1. thermally activated rhodium ALD on (211)-oriented Rh with (η5-C5H5)Rh(η2-C2H4)2, O₃ and H₂ pulsed in that order, doses: 10 Pa for 2 s then 100 Pa for 10 s then 100 Pa for 10 s, with 5 s purges: a mean-field microkinetic model on rev-vdW-DF2 (worse than guessing on published processes) (remark: this model missed its lab check; every site acts as a step edge in the model; the precursor already loosens a ligand as it lands; the model has no sink for the precursor's carbon, so any that stays limits growth; saturation is unsure, as dense layers rebuild the surface; self-limited growth) net areal density of Rh atoms added per cycle at 200 °C 2.4 atoms/nm², net areal density of Rh atoms added per cycle at 300 °C 2.3 atoms/nm², net areal density of Rh atoms added per cycle at 400 °C 2.3 atoms/nm²
2. a-In-Zn-O (cation ratio In:Zn = 1:2), O atom (bonded to 1 In and 3 Zn; 3.93 Å from the defect) at an O vacancy (charge 0; the missing O was bonded to 2 In and 3 Zn; nearest metals Zn at 2.0 Å, In at 2.0 Å, Zn at 2.1 Å, In at 2.2 Å and Zn at 2.5 Å): r2SCAN (remark: not checked against measurements; a learned potential made the glass; it may ionize in a larger cell; with the core hole its sign may differ) initial-state O 1s core-level binding energy shift relative to the O average in the defect-free film 0.19 eV, O 1s BE shift (initial state only, same atom, defective minus pristine) -0.01 eV
3. α-quartz SiO₂(0001) surface with a geminal silanol density of 9.7 nm⁻², ordered monolayer of the aminosilane C16H34F3NSi (O-H* + R-SiMe2(NMe2) → O-SiMe2R* + HNMe2, R = 12,12,12-trifluorododecyl): r2SCAN+rVV10 on rev-vdW-DF2 geometries (remark: not checked against measurements; a small difference, which magnifies errors) reaction energy per additional molecule as coverage goes from 1.95 to 2.44 nm⁻² (negative if favourable) -1.2 eV, reaction energy per additional molecule as coverage goes from 2.44 to 3.25 nm⁻² (negative if favourable) -0.4 eV
4. β-Si₃N₄(0001) with 6.0 surface NH₂ and 6.0 surface NH species per square nanometre, reaction N-H* + SiMe3Cl → N-SiMe2Cl* + CH4 (first ligand exchange), surface supercell of 1.50 nm²: transition-state theory on r2SCAN+rVV10 (remark: this method missed its lab check on barriers; a higher saddle may lie on the way) log10 of the surface reaction rate constant in s⁻¹, starting from the adsorbed state, at 300 °C -7.8, log10 of the surface reaction rate constant in s⁻¹, starting from the adsorbed state, at 400 °C -5.1
5. gaseous CrMe2⁻, anion of: dimethylchromium: ωB97M-V//ωB97X-D3(BJ) ground-state multiplicity 6
6. CH3C(CH2)(CH3)NH2 adsorbed on Cu(111): optB88-vdW//rev-vdW-DF2 (remark: the same calculation in rev-vdW-DF2 missed its lab check) reaction energy to form it from the gases CH₄, NH₃ and H₂ 2.66 eV
7. elementary step MoO₂(acac)* → MoO₂* + acac* over the Mo(111) slab, acac: acetylacetonate: r2SCAN+rVV10//rev-vdW-DF2 (remark: this method puts whole depositions too far uphill) reaction energy with each species adsorbed separately -0.59 eV
8. bare amorphous InGaZnO4, F atom (bonded to Si, and to In of the surface) of intact adsorbed SiF4, coverage 0.86 per nm²: PBEsol ΔSCF on r2SCAN+rVV10 geometries (remark: not checked against measurements; one small patch, and a learned potential made the glass) F 1s binding energy minus that of F bonded to Si in gaseous SiF₄ -3.25 eV